DFT results

Q: What does r²SCAN give for NaCaLa4Pt6As6 (P-3m1)?
A: The formation energy is -1.25 eV per atom.

Task: estimate the r²SCAN result for cubic In4GeS8 (F-43m, No. 216).
Answer: formation energy -0.56 eV per atom

Task: estimate the r²SCAN result for orthorhombic CaPdBi (Pnma, No. 62).
Answer: volume 24.2 Å³ per atom

Q: What does r2SCAN+rVV10 give for tetragonal CsIn2Al2Sb3Te2 (P-4m2, No. 115)?
A: The volume is 34.3 Å³ per atom.

Q: What does r2SCAN+rVV10 give for monoclinic Sr3MgCdAs2Se2 (P2/m, No. 10)?
A: The shear modulus is 34 GPa and the Young's modulus is 84 GPa.

Q: What does r²SCAN give for tetragonal Mn3Co4Si (1 1 4) (I4/mmm, No. 139)?
A: The surface energy is 2.43 J/m².

Task: estimate the r2SCAN+rVV10 result for tetragonal CdSnBi2 (1 1 2) (I-42d, No. 122).
Answer: surface energy 0.48 J/m²

Task: estimate the r²SCAN result for cubic ScMgCu4 (3 3 1) (F-43m, No. 216).
Answer: surface energy 1.64 J/m²

Task: estimate the HSE06 result for orthorhombic GeWO4 (Pnna, No. 52).
Answer: calculated least direct gap 2.27 eV

Q: What does r²SCAN give for tetragonal Sc5Se4S (3 1 0) (I4/m, No. 87)?
A: The adsorption energy of whole NH3 in r2SCAN is -0.93 eV.

Task: estimate the r2SCAN+U result for Sr3V2Si3O12 (Ia-3d).
Answer: formation energy -3.12 eV per atom

Task: estimate the HSE06 result for X2-Sc2SiO5.
Answer: formation energy -3.44 eV per atom

Task: estimate the r²SCAN result for rhombohedral Bi2In13Se21 (R-3, No. 148).
Answer: shear modulus 10 GPa and Young's modulus 24 GPa

Task: estimate the r²SCAN result for BaAcSiO3N (Pnma).
Answer: energy above competing phases 9 meV/atom

Q: What does r²SCAN give for trigonal Zr11N12 (P-3m1, No. 164)?
A: The bulk modulus is 241 GPa.

Task: estimate the r2SCANh result for orthorhombic Ti3Sn12TeO32 (Fmmm, No. 69).
Answer: calculated band gap 1.86 eV

Task: estimate the r²SCAN result for tetragonal PdCu3Sb2 (P4mm, No. 99).
Answer: net magnetic moment 0.00 μB per atom

Task: estimate the r²SCAN result for the (11-22) surface of Ho2ScHfRe4Os4 (P3m1).
Answer: surface energy 2.64 J/m²

Task: estimate the r²SCAN result for inverse Heusler Mn2CoSi (F-43m).
Answer: shear modulus 117 GPa and Young's modulus 285 GPa

Task: estimate the r2SCAN+rVV10 result for monoclinic TiSi6(BH4)4F24 (C2, No. 5).
Answer: formation energy -2.05 eV per atom

Task: estimate the HSE06 result for CdZn4Te4S (Imm2).
Answer: calculated band gap 2.02 eV

Q: What does r2SCAN+rVV10 give for monoclinic Sc4Zr9S24 (1 1 1) (C2/m, No. 12) (remark: may be polar)?
A: The surface energy is 0.59 J/m².

Task: estimate the r2SCAN+rVV10 result for KTcO3 (Pm-3m).
Answer: volume 11.6 Å³ per atom

Task: estimate the r²SCAN result for Al8C3N4 (R-3m).
Answer: net magnetic moment 0.00 μB per atom

Q: What does r2SCAN+U give for orthorhombic Sr6Mn2Fe2O13 (Cmmm, No. 65)?
A: The largest atomic moment is 3.70 μB, the magnetisation is 0.00 T and the lead of parallel spins over the best other order is -8 meV per magnetic atom.

Q: What does r2SCAN+U give for orthorhombic MnPO4 (Cmcm, No. 63) (remark: the magnetic order is undecided)?
A: The net magnetic moment is 0.67 μB per atom.

Q: What does r²SCAN give for rhombohedral LuSc3O6 (R3, No. 146)?
A: The density is 5.56 g/cm³, the energy above competing phases is 43 meV/atom and the cohesive energy is 7.16 eV/atom.

Task: estimate the r2SCAN+D4 result for a neutral Se-site vacancy in trigonal GaAl2Se3 (P-3, No. 147).
Answer: change of the net moment by a vacancy 0.00 μB

Task: estimate the r²SCAN result for NaLi12Cu5Sn6 (P3m1).
Answer: net magnetic moment 0.00 μB per atom

Task: estimate the HSE06 result for trigonal LaAg4Sc3S8 (P3m1, No. 156).
Answer: calculated band gap 2.61 eV

Q: What does r²SCAN give for tetragonal Sc5Pt26Bi10 (I4, No. 79)?
A: The volume is 20.8 Å³ per atom.

Task: estimate the r2SCAN+U result for orthorhombic BeCo2O4 (Pnma, No. 62).
Answer: calculated band gap 2.34 eV